Crystal  Space group  System  Functional  Remark  Result
H_i at the Al3Sc(111)/Ru(0001) CSL interface  -  most stable site, 1 solute atom per 0.87 nm² of interface area, commensurate at 3:13 surface cells, rotation 16.1°, ε(Ru) = 2.7% and 2.7%  r2SCAN  an idealized interface, with no sites tried inside the Ru  shortest H-Ru distance from the solute 1.80 Å; shortest H-Al distance from the solute 2.12 Å; shortest H-Sc distance from the solute 2.20 Å; Bader charge of the H solute -0.39 e; Voronoi volume of the H solute 8.7 Å³
gaseous InMe3  -  name: trimethylindium (TMIn)  binary-encounter-Bethe (BEB) theory on Hartree-Fock orbitals with an ωB97M-V threshold  not checked against measurements  total electron-impact ionization cross section at 70 eV 13.6 Å²; total electron-impact ionization cross section at 100 eV 13.2 Å²; total electron-impact ionization cross section at 200 eV 10.5 Å²; total electron-impact ionization cross section at 500 eV 6.27 Å²; total electron-impact ionization cross section at 1000 eV 3.84 Å²
SrSnO3 in its perovskite form  -  (111) epilayer, in-plane strain -2%, space group P21/c, pseudocubic a ≤ b ≤ c, monodomain, strain clamped, T = 0 K  LDA  not checked against measurements  lowest principal static permittivity 13.7; middle principal static permittivity 14.6; highest principal static permittivity 15.7
NTa  P-6m2, hexagonal  free-standing 0.44 nm thick (11-20) film, 3 monolayers, 300 K, transport along [0001]  r2SCAN  not checked against measurements; magnetic here, unlike the bulk, perhaps spuriously  ballistic conductance per width (Fermi level shifted by -0.2 eV) 4.36 G₀/nm; ballistic conductance per width (Fermi level shifted by -0.1 eV) 4.63 G₀/nm; ballistic conductance per width (Fermi level shifted by +0.1 eV) 4.74 G₀/nm; ballistic conductance per width (Fermi level shifted by +0.2 eV) 5.03 G₀/nm
bare tungsten(110)  -  dimethylbis(methylcyclopentadienyl)hafnium adsorbed on a full inhibitor layer of aniline (bound by aniline → C6H6N* + ½ H2; 2.0 per nm²), less one molecule per cell,, supercell area of 1.48 nm²  r2SCAN+rVV10  -  shortest distance from the molecule's C to the surface's W 2.23 Å; shortest distance from the molecule's Hf to the surface's W 2.82 Å; height of the precursor's Hf above the undisturbed layer's top heavy atom 0.2 Å; net Bader charge of the adsorbed molecule -1.34 e
HfO2 in the polar orthorhombic Pca2_1 phase  -  biaxial strain -3% in the (111) film plane, domain-wall-free switching along the path that swaps polar and spacer layers  LDA  not checked against measurements  switching barrier 48.5 meV per formula unit; spontaneous polarization (half the charge switched along c) 62.5 μC/cm²
otherwise H-covered Si(110)  -  band of the Si-H stretch of SiH bonded to Ge (one mode per cell) at the reacting site after the step SiH3* → SiH* + H2(g) (at two bonded surface atoms (Ge-SiH3 and Ge-H)), 1.3 nm² cell  rev-vdW-DF2  the product may have lower forms  mean length of the stretching bonds 1.539 Å
the reaction CH3C(CH3)N* → CH3C(CH2)N* + H* on Si-terminated CoSi2(111)  -  -  harmonic transition-state theory on rev-vdW-DF2  this method missed its lab check on barriers  log10 of the forward rate constant in s⁻¹ (200 °C) -1.8; log10 of the forward rate constant in s⁻¹ (300 °C) 0.6; log10 of the forward rate constant in s⁻¹ (400 °C) 2.3; log10 of the backward rate constant in s⁻¹ (300 °C, per site at unit coverages) 1.0
amorphous Ga2O3 (a-Ga2O3)  -  Ga atom (bonded to 4 O at 1.82 to 1.91 Å) (the lower in coupling of 2 such), sample 2, generated by quenching, no defect introduced  r2SCAN  such values missed their lab check; a learned potential made the glass  quadrupole coupling C_Q of ⁷¹Ga 12.6 MHz; field-gradient asymmetry η 0.32
amorphous Si3N4 with 4.3 NH2 and 4.3 NH per nm², carrying the product of Ru(chd)(CO)3 → Ru(chd)(CO)2* + CO  -  reaction Ru(chd)(CO)2* + H2 → Ru(chd)(CO)2(H2) (which leaves the surface), 1.16 nm² surface unit cell, gas-phase pressure of 10 Pa  transition-state theory on r2SCAN+rVV10  not checked against measurements; its edge-sharing tetrahedra may be unusually reactive; one patch of a glass that a learned potential made; the slab has a lower form  Arrhenius activation energy of the reaction from the adsorbed state (250 °C) 0.84 eV; log10 of the prefactor of the reaction from the adsorbed state in s⁻¹ (250 °C) 12.4; log10 of the rate constant of the reaction from the adsorbed state in s⁻¹ (250 °C) 4.3; log10 of the reverse rate constant in s⁻¹ (250 °C) 8.6; Arrhenius activation energy of desorption of the gaseous product (250 °C) 0.56 eV; log10 of the prefactor of desorption of the gaseous product in s⁻¹ (250 °C) 17.7
CH3N(CH)NH2 adsorbed on Rh(111)  -  -  r2SCAN+rVV10//rev-vdW-DF2  the same calculation in rev-vdW-DF2 missed its lab check; the slab's lower magnetic state isn't used  formation energy (against CH4(g), NH3(g) and H2(g)) 2.57 eV
clean (0001) surface of ruthenium  -  intact adsorbed Si2Cl6, adsorbed at an areal density of 0.99/nm²  r2SCAN on r2SCAN+rVV10 geometries  at best metastable, as a reacted form is lower  work function with the adsorbate 4.18 eV
amorphous In-Ga-Zn oxide (In:Ga:Zn = 4:2:3)  -  O atom (bonded to 3 In at 2.07 to 2.15 Å), defect-free, quenched sample 4  LAK on r2SCAN geometries  such values missed their lab check; a learned potential made the glass  quadrupole coupling C_Q of ¹⁷O 3.25 MHz
alpha-quartz O2Si  P3221, trigonal  As-for-Si substitution, spin magnetic moments of 0 and 1 μB in charge states +1 and 0, respectively  DD-r2SCAN  one charge is never the lowest (negative U)  transition level above valence band (+1/0) 6.29 eV; transition level below conduction band (+1/0) 4.29 eV
O3/monolayer MoS2, freestanding  -  0.72 intact molecules per nm²  RPBE-D3//r2SCAN+rVV10  not checked against measurements; at best metastable, as a reacted form is lower in r2SCAN+rVV10  adsorption energy (negative if bound) -0.19 eV
gas-phase dissociative ionization e⁻ + GeMeI3 → GeI3 + CH3⁺ + 2 e⁻  -  -  B2GP-PLYP-D3(BJ)//ωB97X-D3(BJ)  not checked against measurements  thermochemical threshold energy at 0 K 12.71 eV